With PBEsol, we obtain for Pd₂Au₂AgCu₂ in C2/m, no. 12 a density of states N(E) averaged over approximately E_F ± 0.2 eV of 0.294 states/eV per atom, a Voigt–Reuss–Hill shear modulus of 40.34 GPa, a Young's modulus (Voigt–Reuss–Hill average) of 112.2 GPa, a Poisson's ratio (Voigt–Reuss–Hill average) of 0.391, a longitudinal sound velocity v_l (polycrystalline) of 4.070 km/s and a speed of sound (shear waves, polycrystal) of 1.721 km/s.
With rVV10, we obtain for Te-site Br (site 1 of 4) in In₈Te₄Se₃S in P3m1, no. 156 (sublattice concentration 1/12) (remark: doubtful) an energy of substitution of -0.22 eV.
Calculations on La₅YP₂S₄ in P1, no. 1 with r2SCAN yield a ρ_calc of 5.282 g/cm^3, a mean nearest-neighbour (NN) spacing of 2.882 angstrom, a lattice parameter a of 7.206 angstrom, a b-axis length of 7.208 angstrom, a c-axis lattice parameter of 7.212 angstrom and an average distance from Y to its 6 nearest neighbors of 2.858 angstrom.
Calculations on Ni-site Sb (site 1 of 2) in cesium nickel fluoride in R3m, no. 160 (sublattice concentration 1/6) with mBEEF (remark: doubtful: the moment doesn't fit the electron count, so bands are partly filled on this k-mesh) yield a total spin magnetic moment of the cell of 1.998 μB and a maximum local spin moment of 1.737 μB.
Calculations on the (110) surface plane of VWMoRu in F4̄3m, no. 216 (slab thickness = 8.7 Å) with MS1 yield an E_vac − E_F of 4.75 eV.
Calculations on a neutral Ga vacancy (site 1 of 3) in Ga3Al4P6As in Cm (28-atom cell) with PBEsol+D3 (remark: doubtful: the moment doesn't fit the electron count, so bands are partly filled on this k-mesh) yield a calculated widest gap in the density of states around E_F of 1.083 eV and a calculated energy of the lowest unoccupied state relative to the highest occupied state of 0.000 eV.
Calculations on the (010) surface plane of Hg₃SeTe₂ in Imm2, no. 44 (slab thickness = 20.3 Å) with PBEsol yield a γ_surf of 0.17 J/m2.
With HSE06, we obtain for Al-site Bi in Heusler NbRu₂Al (sublattice concentration 1/8) a density of states N(E) averaged over approximately E_F ± 0.4 eV of 0.473 states/eV per atom.
With r2SCAN, we obtain for Pd₆BBi₂ in Fm3̄m, no. 225 a lattice parameter a of 8.425 angstrom, a ρ_calc of 11.86 g/cm^3, a mean nearest-neighbour (NN) spacing of 2.308 angstrom and a minimum nearest-neighbour distance of 2.117 angstrom.
With rVV10, we obtain for a nanosheet of AlPSe₃ in R3, no. 146 (4L) (remark: doubtful: the gap is so narrow that the bands may be crossed or inverted) a calculated direct band gap of 0.447 eV.
With LC-ωPBE, we obtain for neutral interstitial Li in beta-ferrous sulfate (supercell of 48 atoms) (remark: doubtful) a calculated widest gap in the density of states around E_F of 4.444 eV.
Calculations on Ti-site Nb in titanium disulfide in I4₁/amd, no. 141 (sublattice concentration 1/8) with vdW-DF3-opt1 yield a calculated energy of the lowest unoccupied state relative to the highest occupied state of 0.000 eV.
Calculations on the (100) surface plane of HfTi₂O in Cmmm, no. 65 (slab thickness = 6.9 Å) with HSE06 (remark: doubtful: it includes the strain energy of another functional's geometry) yield a γ_surf of 2.06 J/m2.
Calculations on TiVSi4 in C2/m with PBEsol (remark: without LO-TO splitting) yield a highest phonon wavenumber at q = 0 (without LO–TO splitting) of 467 cm^-1.
Calculations on the (100) surface plane of Zn₅S₃Se₂ in Imm2, no. 44 (slab thickness = 7.7 Å) with r2SCAN yield a γ_surf of 0.48 J/m2.
With r2SCAN+D3(BJ), we obtain for a neutral native vanadium interstitial in VNi₂Te₃ in P2₁/m, no. 11 (supercell of 24 atoms) a density of states N(E) averaged over approximately E_F ± 0.4 eV of 0.631 states/eV per atom, a spin polarisation near the Fermi level of 43.20 %, a total spin magnetic moment of the cell of 3.824 μB and a maximum local spin moment of 1.979 μB.
Calculations on a (100) surface slab of Rh₂Ge (t ≈ 11 Å, outermost Rh atoms replaced with Ir) with PBEsol yield a mean nearest-neighbour (NN) spacing of 2.470 angstrom, a separation of the outermost nuclei along the surface normal of 9.980 angstrom and a distance from a substituent to the closest unsubstituted atom of the slab of 2.462 angstrom.
Calculations on the (001) surface plane of CaZnSn in Pnma, no. 62 (slab thickness = 11.9 Å) with r2SCAN yield an E_vac − E_F of 2.49 eV.
With HSE06, we obtain for a neutral Te-on-S antisite in La₂ScTe₂S₂ in I4/mmm, no. 139 (supercell of 35 atoms) a density of states N(E) averaged over approximately E_F ± 0.4 eV of 0.436 states/eV per atom.
With BEEF-vdW, we obtain for the (100) surface plane of CaAg₂GeS₄ in I222, no. 23 (slab thickness = 16.9 Å) a conduction band minimum below the vacuum level of 4.84 eV.
With PET-OMat-S (machine-learned potential), we obtain for Co₃NiIn₁₂ in Amm2, no. 38 a speed of sound (shear waves, polycrystal) of 1.955 km/s and a Debye temperature (elastic) of 234.6 K.
Calculations on a nanosheet of Zr₂TiS₄Se₂ in Cm, no. 8 (number of layers: 1) with rVV10 yield a mean nearest-neighbour (NN) spacing of 2.522 angstrom, a separation of the outermost nuclei along the surface normal of 3.108 angstrom, a lattice parameter a of 3.669 angstrom and a b-axis length of 9.700 angstrom.
Calculations on the (101̄0) surface plane of Mg₃RhAl₃Si₂ in P6̄2m, no. 189 (slab thickness = 11.6 Å) with HSE06 yield an E_vac − E_F of 3.97 eV.
With BEEF-vdW, we obtain for the (111) surface plane of L12 VPd₃ (slab thickness = 6.6 Å) a density of states N(E) averaged over approximately E_F ± 0.2 eV of 1.193 states/eV per atom, a spin polarisation near the Fermi level of 57.56 % and a maximum local spin moment of 2.046 μB.
Calculations on the (110) surface of MgLaAgIn in F-43m (10.3 Å film) with r2SCAN yield an E_vac − E_F of 3.55 eV.
With HISS, we obtain for a (010) surface slab of WSi₂C₃ (approximately 14 Å thick, indexed in the unit cell of the ordered structure) a density of states N(E) averaged over approximately E_F ± 0.2 eV of 0.182 states/eV per atom.
Calculations on MgYPt₂ in Fm3̄m, no. 225 with SevenNet-l3i5 (machine-learned potential) yield a bulk modulus K of 121 GPa.
Calculations on the (110) surface plane of LaYPdCu in F4̄3m, no. 216 (slab thickness = 10.0 Å) with HSEsol+SOC yield a calculated electronic band gap of 0.00 eV.
Calculations on a neutral vacancy on the Sb sublattice (site 3 of 5) in In₅AlAsSb₅ in Cm, no. 8 (supercell of 36 atoms) with r2SCAN yield a mean outward NN displacement Δr around the defect of -0.189 angstrom and a maximum host-atom displacement of 0.916 angstrom.
With r2SCAN+rVV10, we obtain for S-site P (2-fold site) in PdGeS₂Se in C2/m, no. 12 (sublattice concentration 1/12) a total spin magnetic moment of the cell of 1 μB and a maximum local spin moment of 0.449 μB.
Calculations on a (101) surface slab of Y₅RuAg₄ (approximately 10 Å thick, indexed in the unit cell of the ordered structure) with PBEsol yield an E_vac − E_F of 3.48 eV.
With optB88-vdW, we obtain for the (112̄0) surface plane of RuCu₂Al₆ in P3̄m1, no. 164 (slab thickness = 8.1 Å) (remark: doubtful: it includes the strain energy of another functional's geometry) a γ_surf of 1.39 J/m2.